First-principles data

Crystal & Space group & System & Theory & Remark & Result \\
\hline
Ca3C3Cl2 & Cmcm & Sc substituting for Ca (8-fold site), 1 in 12 & B3PW91 & - & calculated ε(lowest unoccupied) − ε(highest occupied) 1.371 eV; M_tot per cell 1 μB; largest atomic spin magnetic moment 0.422 μB \\
Li4IrO4 & I4/m & - & HSE06 & not the ground state & E_form -1.58 eV atom⁻¹ \\
K2Mg2Si2O7 & P-31m & - & r2SCAN & - & unit cell dimension a 5.080 angstrom; lattice parameter c 6.591 angstrom \\
SrPd6Si4 & P-6m2 & neutral O_i, periodic cell with 33 atoms & HSE06 & - & DOS near E_F (about ±0.4 eV) 0.285 states/eV per atom \\